[r2SCAN] SrZrTeO6(2-1-12) slab [P312, no. 149]: E_surf = 1.0 J/m^2
[r2SCAN] lithium scandium sulfide (Li3Sc5S8) [R-3m, no. 166], (01-12) surface plane: E_surf = 0.6 J/m^2
[r2SCAN] CsCl-type lithium aluminide(210) slab: E_surf = 0.8 J/m^2
[r2SCAN+rVV10] CdSiBi2(116) slab [I-42d, no. 122]: E_surf = 0.5 J/m^2
[r2SCAN+rVV10] Nb3Mo3AlSn [Pmm2], (001) surface: E_surf = 2.8 J/m^2
[r2SCAN] LaAu3Si2 [C2/m], (20-1) surface: E_surf = 0.9 J/m^2
[r2SCAN+D4] As2Se3 (diarsenic triselenide) [R-3m, no. 166], (0001) surface plane: E_surf = 0.1 J/m^2
[r2SCAN] Ni6GeSb(0001) slab [P-6m2, no. 187], no spin: E_surf = 1.4 J/m^2
[r2SCAN+rVV10] potassium magnesium telluride (K2MgTe2) [Ibam, no. 72], (110) surface plane: E_surf = 0.3 J/m^2
[r2SCAN] Re2C [P63/mmc], (10-10) surface: E_surf = 3.8 J/m^2
[r2SCAN+rVV10] Fe2Zn [I4/mmm], (103) surface: E_surf = 2.2 J/m^2
[r2SCAN] CaFeOSe(012) slab [Pnma, no. 62]: E_surf = 0.6 J/m^2
[r2SCAN+rVV10] chalcopyrite silver indium ditelluride(101) slab: E_surf = 0.4 J/m^2
[r2SCAN] Heusler ScCu2Al(331) slab: E_surf = 1.7 J/m^2
[r2SCAN] LiGaGe2Se6(11-1) slab [Cc, no. 9]: E_surf = 0.2 J/m^2
[r2SCAN] hafnium tantalum carbide (HfTaC) [Pnma, no. 62], (001) surface plane: E_surf = 2.8 J/m^2